BaTiSe3 [C2221] was studied in r2SCAN+rVV10 (remark: elastically unstable), where its mass density equals 5.43 g/cm³.
Y5Ge3C [P63/mcm] was studied in DFT (r2SCAN), where its mass density equals 5.52 g/cm³.
Within DFT (r2SCAN), TiNb2O7 [Cm] is found to have a mass density of 4.28 g/cm³. In the lab, TiNb2O7 (monoclinic, C2/m) shows a density of 4.34 g/cm³.
Ba2UVO6 [R-3m] was studied in r2SCAN+U, where its mass density equals 7.47 g/cm³.